First-principles data

Compound, Case, Theory, Remark, 0 K thermochemical limit for the reaction [eV]
the gas-phase ion-pair formation e⁻ + SeH(CF3) → Se(CF3)⁺ + H⁻ + e⁻, -, B2GP-PLYP-D3(BJ)//ωB97X-D3(BJ), not checked against measurements, 12.62
gas-phase dissociative electron attachment e⁻ + Nb(NtBu)F2 → Nb(NtBu)F + F⁻, -, r2SCAN-D4//ωB97X-D3(BJ), not checked against measurements, 3.16
dissociative electron attachment to gas-phase CH₂FCHF₂ forming CH₂F⁻ and CHF₂, "parent molecule: 1,1,2-trifluoroethane", ωB97M-V//ωB97X-D3(BJ), not checked against measurements, 3.79
the gas-phase ion-pair formation e⁻ + SiCpF3 → SiCpF2⁺ (rearranged) + F⁻ + e⁻, -, PBE0-D3(BJ)//ωB97X-D3(BJ), not checked against measurements, 10.11
gas-phase dissociative electron attachment e⁻ + Si(O)Me → SiMe + O⁻, -, r2SCAN-D4//ωB97X-D3(BJ), not checked against measurements, 4.83
gas-phase dissociative ionization e⁻ + Sn(NMe2)3 → Sn(NMe2)2⁺ + NMe2 + 2 e⁻, -, B2GP-PLYP-D3(BJ)//ωB97X-D3(BJ), not checked against measurements, 7.85
dissociative electron capture by gaseous TaF(NH₂) to form the TaF⁻ anion and neutral NH₂, -, ωB97M-V//ωB97X-D3(BJ), not checked against measurements; a ground state's spin is unsure, 3.94
gas-phase dissociative electron attachment e⁻ + WO2Me2 → WO2Me + CH3⁻, -, PBE0-D3(BJ)//ωB97X-D3(BJ), not checked against measurements, 3.59
gas-phase dissociative ionization e⁻ + GeH3(vinyl) → GeH2(vinyl)⁺ + H + 2 e⁻, -, PBE0-D3(BJ)//ωB97X-D3(BJ), not checked against measurements, 10.52
gas-phase dissociative electron attachment e⁻ + Si(OMe) → Si + OCH3⁻, -, B2GP-PLYP-D3(BJ)//ωB97X-D3(BJ), not checked against measurements, 3.04
dissociative electron attachment to gas-phase Al(SiH₃)₂ forming SiH₃⁻ and Al(SiH₃), -, r2SCAN-D4//ωB97X-D3(BJ), not checked against measurements, 0.60
gas-phase dissociative ionization e⁻ + Hnacnac → CH3NHCCHC(CH3)NCH3 + CH3⁺ + 2 e⁻, "parent molecule: N,N'-dimethyl-2,4-pentanediimine (enamine)", r2SCAN-D4//ωB97X-D3(BJ), -, 14.12
the gas-phase ion-pair formation e⁻ + WO2F2 → WO2F⁺ + F⁻ + e⁻, -, B2GP-PLYP-D3(BJ)//ωB97X-D3(BJ), not checked against measurements, 12.33
reaction C₂F₅COF(g) + e⁻ → CF₃CF₂CO⁻(g) + F(g), parent molecule: pentafluoropropionyl fluoride, r2SCAN-D4//ωB97X-D3(BJ), not checked against measurements, 3.46
dissociative electron attachment to gas-phase ReO₂F₂ yielding O⁻ and ReOF₂, -, B2GP-PLYP-D3(BJ)//ωB97X-D3(BJ), not checked against measurements, 4.45
dissociative electron attachment to gas-phase GaClI₂ yielding Cl⁻ and GaI₂, -, r2SCAN-D4//ωB97X-D3(BJ), not checked against measurements, 0.35
the gas-phase dissociative ionization e⁻ + PH2(SiMe3) → PH2⁺ + SiMe3 + 2 e⁻, -, ωB97M-V//ωB97X-D3(BJ), not checked against measurements, 12.97
gas-phase dissociative electron attachment e⁻ + BCl2(dmp) → BCl(dmp) + Cl⁻, dmp: 3-dimethylaminopropyl, ωB97M-V//ωB97X-D3(BJ), not checked against measurements, 1.60
gas-phase dissociative electron attachment e⁻ + ZnHPh → ZnPh⁻ + H, -, B2GP-PLYP-D3(BJ)//ωB97X-D3(BJ), not checked against measurements, 2.15
gas-phase dissociative ionization e⁻ + Sn(tBu)(NMe2)3 → Sn(NMe2)3 + tBu⁺ + 2 e⁻, -, ωB97M-V//ωB97X-D3(BJ), not checked against measurements, 8.91
dissociative ionization of gas-phase HNCO by electron impact to give HNC⁺ + O + 2e⁻, parent molecule: isocyanic acid, PBE0-D3(BJ)//ωB97X-D3(BJ), -, 17.97
ion-pair production in the gas phase (e + LaOCl → LaO⁺ + Cl⁻ + e), -, ωB97M-V//ωB97X-D3(BJ), not checked against measurements, 6.53
gas-phase dissociative ionization e⁻ + AlMe2(NMe2) → AlMe(NMe2) + CH3⁺ + 2 e⁻, -, B2GP-PLYP-D3(BJ)//ωB97X-D3(BJ), not checked against measurements, 13.27
gas-phase dissociative ionization e⁻ + SeH(iPr) → SeH + iPr⁺ + 2 e⁻, -, PBE0-D3(BJ)//ωB97X-D3(BJ), not checked against measurements, 9.87